Computed values

With r2SCAN, we obtain for TiPtGa [P63/mmc] a magnetization M of 0.00 μB/atom.